Calculated properties

Formula, Space group, System, Theory, Result, expt.
α-B2O3, -, -, TPSS, computed widest gap near the Fermi level 6.662 eV; computed gap between filled and empty levels 6.662 eV, "band gap 9.0 eV (α, hexagonal)"
Cu2OSe, "P-4m2, no. 115", "(001) biaxial strain ε_∥ = -1.6%, ordered-cell indexing", DFT (PBE), density of states within about 0.4 eV of the Fermi level 0.414 states/eV per atom, -
WGeSi, Fmm2, -, MACE-MPA-0 (machine-learned potential), formation energy -0.13 eV/atom, -
Bi2Sb4Te9, C2/m, "sheet, 1 layer", PET-OMAD-S+D3(BJ) (machine-learned potential), formation energy -0.01 eV/atom, -
SnGeO4, "Pmn21, no. 31", "neutral O vacancy (V_O) (next to 3 Sn), 24-atom supercell", DFT-LDA, computed widest gap near the Fermi level 0.548 eV; computed gap between filled and empty levels 0.548 eV, -
Sn3Pt3PdTi4Si, "R3m, no. 160", -, rSCAN, formation energy -0.86 eV/atom, -
NiLaMg2, "Cmcm, no. 63", -, r2SCAN meta-GGA, density of states within about 0.4 eV of the Fermi level 0.588 states/eV per atom, -
TiSiN2O (010), "Cc, no. 9", film 8.7 angstroms in thickness, DFT (PBEsol), surface energy 1.59 J/m2, -